amorphous oxide of Ga and Zn in the atomic ratio 1:1, O atom (neighbours Ga at 1.94 Å (which has 4 O), Zn at 2.01 Å (4 O), Zn at 2.04 Å (4 O), Ga at 2.14 Å (4 O); 2.61 Å from the defect) at an O vacancy (charge 0; the missing O was bonded to 3 Ga; nearest metals Ga at 1.6 Å, Ga at 1.7 Å, Ga at 2.4 Å, Zn at 3.0 Å and Zn at 3.4 Å), 1 eV broadening, energy scale calibrated to ZnO's measured peak by LAK with a full core hole on r2SCAN geometries (remark: not checked against measurements; a learned potential made the glass) -> oxygen K-edge photoabsorption cross section at peak 1 of 3 1.49 Mb, absolute height of the 2nd of 3 peaks in the oxygen K-edge absorption spectrum 0.52 Mb, σ_peak (O K-edge XAS, peak 3 of 3) 0.62 Mb
amorphous In-Zn oxide (In:Zn = 1:2), O atom (neighbours Zn at 1.93 Å (which has 4 O), Zn at 1.93 Å (4 O), Zn at 1.94 Å (4 O), In at 2.22 Å (6 O)), defect-free, quenched sample 3, 1 eV broadening, energy scale calibrated to ZnO's measured peak by LAK with a full core hole on r2SCAN geometries (remark: not checked against measurements; a learned potential made the glass) -> oxygen K-edge photoabsorption cross section at peak 1 of 5 0.83 Mb, absolute height of the 2nd of 5 peaks in the oxygen K-edge absorption spectrum 0.85 Mb, σ_peak (O K-edge XAS, peak 3 of 5) 0.76 Mb, O K-edge NEXAFS peak height (absolute cross section, 4th of 5 peaks) 0.80 Mb, O K-edge NEXAFS peak height (absolute cross section, 5th of 5 peaks) 0.44 Mb
amorphous 3:1:1 indium-gallium-zinc oxide, O atom (of a hydroxyl; neighbours Ga at 1.99 Å (which has 6 O), In at 2.21 Å (5 O), In at 2.51 Å (6 O); H at 0.982 Å; 0.98 Å from the defect) at interstitial H (charge +1; as a hydroxyl; nearest metals Ga at 2.4 Å, In at 2.6 Å, In at 2.7 Å, Zn at 2.8 Å and In at 3.0 Å), 1 eV broadening, energy scale calibrated to ZnO's measured peak by LAK with a full core hole on r2SCAN geometries (remark: not checked against measurements; a learned potential made the glass) -> oxygen K-edge photoabsorption cross section at peak 1 of 2 1.32 Mb, absolute height of the 2nd of 2 peaks in the oxygen K-edge absorption spectrum 0.94 Mb
amorphous 3:1:2 indium-gallium-zinc oxide, O atom (neighbours In at 2.09 Å (which has 6 O), Zn at 2.15 Å (5 O), In at 2.21 Å (6 O), In at 2.29 Å (6 O)), defect-free, quenched sample 7, 1 eV broadening, energy scale calibrated to ZnO's measured peak by r2SCAN with half a core hole (remark: not checked against measurements; a learned potential made the glass) -> oxygen K-edge photoabsorption cross section at peak 1 of 3 1.14 Mb, absolute height of the 2nd of 3 peaks in the oxygen K-edge absorption spectrum 0.96 Mb, σ_peak (O K-edge XAS, peak 3 of 3) 0.80 Mb
amorphous oxide of In and Ga in the atomic ratio 1:2, O atom (neighbours Ga at 1.82 Å (which has 5 O), Ga at 1.89 Å (5 O), Ga at 2.04 Å (5 O)), defect-free, quenched sample 3, 1 eV broadening, energy scale calibrated to ZnO's measured peak by r2SCAN with half a core hole (remark: not checked against measurements; a learned potential made the glass) -> oxygen K-edge photoabsorption cross section at peak 1 of 2 1.39 Mb, absolute height of the 2nd of 2 peaks in the oxygen K-edge absorption spectrum 0.84 Mb
amorphous oxide of In and Zn in the atomic ratio 2:1, O atom (neighbours Zn at 1.97 Å (which has 4 O), In at 2.15 Å (4 O), In at 2.22 Å (6 O), In at 2.34 Å (6 O); 2.69 Å from the defect) at an O vacancy (charge +2; the missing O was bonded to 3 In; nearest metals In at 2.0 Å, In at 2.5 Å, In at 3.4 Å, In at 3.5 Å and In at 3.7 Å), 1 eV broadening, energy scale calibrated to ZnO's measured peak by LAK with a full core hole on r2SCAN geometries (remark: not checked against measurements; a learned potential made the glass) -> oxygen K-edge photoabsorption cross section at peak 1 of 3 1.02 Mb, absolute height of the 2nd of 3 peaks in the oxygen K-edge absorption spectrum 0.71 Mb, σ_peak (O K-edge XAS, peak 3 of 3) 0.52 Mb
amorphous 1:4:1 indium-gallium-zinc oxide, O atom (neighbours Ga at 1.87 Å (which has 4 O), Zn at 1.92 Å (4 O), In at 2.21 Å (6 O)), defect-free, quenched sample 1, 1 eV broadening, energy scale calibrated to ZnO's measured peak by LAK with a full core hole on r2SCAN geometries (remark: not checked against measurements; a learned potential made the glass) -> oxygen K-edge photoabsorption cross section at peak 1 of 3 1.08 Mb, absolute height of the 2nd of 3 peaks in the oxygen K-edge absorption spectrum 0.78 Mb, σ_peak (O K-edge XAS, peak 3 of 3) 0.41 Mb
amorphous Ga-Zn oxide (Ga:Zn = 5:1), O atom (neighbours Ga at 1.83 Å (which has 4 O), Ga at 1.84 Å (4 O), Ga at 1.91 Å (4 O)), defect-free, quenched sample 5, 1 eV broadening, energy scale calibrated to ZnO's measured peak by LAK with a full core hole on r2SCAN geometries (remark: not checked against measurements; a learned potential made the glass) -> oxygen K-edge photoabsorption cross section at peak 1 of 2 0.91 Mb, absolute height of the 2nd of 2 peaks in the oxygen K-edge absorption spectrum 1.20 Mb